Simulation summary

compound	symmetry	functional	remark	heat of formation [eV per atom]
SrMgAg2In2	P-3m1	N12	doubtful: it includes the strain energy of another functional's geometry	-0.19